Calculated properties

Calculations on tetragonal CuRuLa<sub>2</sub>C [P4/mmm, No. 123] with r2SCAN+rVV10 yield an enthalpy of formation of -0.2 eV per atom.
Calculations on HfTe3 [P21/m] with r2SCAN+D3(BJ) yield an enthalpy of formation of -0.7 eV per atom.
Calculations on hexagonal LaKO<sub>2</sub> [P6<sub>3</sub>/mmc, No. 194] with r2SCAN+D4 yield an enthalpy of formation of -2.9 eV per atom.
Calculations on orthorhombic InBiSr<sub>2</sub>S<sub>5</sub> [Cmc2<sub>1</sub>, No. 36] with PBEsol yield an enthalpy of formation of -1.3 eV per atom.
Calculations on Mg2Sb3As [C2] with OFR2 yield an enthalpy of formation of -0.2 eV per atom.
With PBEsol, we obtain for rhombohedral ordered Na<sub>0.5</sub>Rb<sub>0.5</sub>SrCl<sub>3</sub> [R3, No. 146] an enthalpy of formation of -2.3 eV per atom.
Calculations on orthorhombic Zn<sub>3</sub>V<sub>2</sub>NbTi<sub>6</sub> [Cmmm, No. 65] with SG4 yield an enthalpy of formation of -0.1 eV per atom.
Calculations on orthorhombic Al<sub>3</sub>AsSb<sub>2</sub> [Pmm2, No. 25] with PET-OMat-S+D3(BJ) (machine-learned potential) yield an enthalpy of formation of -0.2 eV per atom.
With r2SCAN, we obtain for Pb2CaMoO6 [C2/m] an enthalpy of formation of -2.1 eV per atom.
With PBEsol, we obtain for AgZn2AlSe4 [I-42m] an enthalpy of formation of -0.6 eV per atom.
With r2SCAN+D3(BJ)-ATM, we obtain for tetragonal AgYSe<sub>2</sub> [P-42<sub>1</sub>m, No. 113] an enthalpy of formation of -1.5 eV per atom.
Calculations on rhombohedral ZnCuPdLa [R3m, No. 160] with r2SCAN+D3(BJ)-ATM+SOC yield an enthalpy of formation of -0.5 eV per atom.
With LDA, we obtain for Ba3VSe5 [I4/mcm] (remark: doubtful: it includes the strain energy of another functional's geometry) an enthalpy of formation of -1.6 eV per atom.
With PET-MAD-S 1.6 (machine-learned potential), we obtain for orthorhombic ordered MgS<sub>0.6</sub>Se<sub>0.2</sub>Te<sub>0.2</sub> [Imm2, No. 44] an enthalpy of formation of -1.5 eV per atom.
Calculations on tetragonal ordered CaSn<sub>0.5</sub>Ge<sub>0.5</sub>As<sub>2</sub> [I-4, No. 82] with PET-MAD-S 1.6 (machine-learned potential) yield an enthalpy of formation of -0.6 eV per atom.
With BLYP, we obtain for tetragonal Al<sub>2</sub>ZnAgLa [I-4m2, No. 119] an enthalpy of formation of -0.5 eV per atom.
With r2SCAN, we obtain for Cu2ZnBr4 [I-42m] an enthalpy of formation of -0.7 eV per atom.
Calculations on A15 PtNb<sub>3</sub> [Pm-3n, No. 223] with vdW-DF2 (remark: doubtful: it includes the strain energy of another functional's geometry) yield an enthalpy of formation of -0.3 eV per atom.
With PET-OMAD-S+D3(BJ) (machine-learned potential), we obtain for Sn4HfS4Se6 [P3m1] an enthalpy of formation of -0.7 eV per atom.
With PET-OMAD-S (machine-learned potential), we obtain for Cs4BaSr3Bi4 [I-42m] an enthalpy of formation of -0.7 eV per atom.
Calculations on orthorhombic GaIrRuCa<sub>2</sub>Si [Pmm2, No. 25] with PET-MAD-S 1.6 (machine-learned potential) yield an enthalpy of formation of -0.7 eV per atom.
Calculations on tetragonal GaCu<sub>2</sub>Rh [P4/mmm, No. 123] with OFR2 yield an enthalpy of formation of -0.3 eV per atom.
With r2SCAN, we obtain for tetragonal NbHf<sub>2</sub>Si [P4/mmm, No. 123] an enthalpy of formation of -0.4 eV per atom.
Calculations on trigonal WHfSe<sub>2</sub>Te<sub>2</sub> [P3m1, No. 156] with LDA (remark: doubtful: it includes the strain energy of another functional's geometry) yield an enthalpy of formation of -0.6 eV per atom.
With OFR2, we obtain for rhombohedral In<sub>2</sub>AuNi [R3m, No. 160] (remark: doubtful: it includes the strain energy of another functional's geometry) an enthalpy of formation of 0.1 eV per atom.
With PBEsol, we obtain for orthorhombic CuSr<sub>2</sub>Ge [Amm2, No. 38] an enthalpy of formation of -0.3 eV per atom.
With PBEsol, we obtain for monoclinic ordered In<sub>0.5</sub>Ga<sub>1.5</sub>S<sub>2</sub>Te [Cm, No. 8] an enthalpy of formation of -0.5 eV per atom.
With LDA, we obtain for trigonal ordered WS<sub>0.5</sub>Se<sub>1.5</sub> [P-3m1, No. 164] an enthalpy of formation of -0.5 eV per atom.
Calculations on cubic InZr<sub>3</sub>B [Pm-3m, No. 221] with PBEsol yield an enthalpy of formation of -0.4 eV per atom.
With r2SCAN, we obtain for hexagonal VNb<sub>2</sub>Ta<sub>2</sub>N<sub>5</sub> [P-6m2, No. 187] an enthalpy of formation of -1.3 eV per atom.
With PBEsol, we obtain for monoclinic ordered Cd<sub>0.5</sub>Zn<sub>0.5</sub>Sn<sub>0.5</sub>Ge<sub>0.5</sub>O<sub>2</sub> [Pm, No. 6] an enthalpy of formation of -1.2 eV per atom.
Calculations on monoclinic barium indate (Ba<sub>2</sub>In<sub>2</sub>O<sub>5</sub>) [C2/m, No. 12] with LDA (remark: doubtful: it includes the strain energy of another functional's geometry) yield an enthalpy of formation of -2.4 eV per atom.